NaAg₃TiTe₄ (space group P4̄3m) | r²SCAN+rVV10 | modulus of elasticity in shear 4 GPa | Young's modulus (Y) 12 GPa